Calculated properties

With r2SCAN, we obtain for HfScLaBaO6 (F-43m) a formation enthalpy of -3.63 eV per atom.

With r2SCAN, we obtain for Mg2Co2O(OH)7 (Pm) (remark: the magnetic order is undecided) a largest local moment of 2.58 μB, a volume magnetization μ0M of 0.24 T and an energy change from FM to the most stable non-FM ordering of 0.0 meV per magnetic atom.

Calculations on potassium hexafluoroantimonate (KSbF6) (P4_2/mcm) with PBE yield a volume of 18.1 Å³/atom.

Calculations on DyLi5S4 (R-3m) with r2SCAN (remark: 4f moments left out) yield a net magnetic moment μ of 0.00 μB/atom.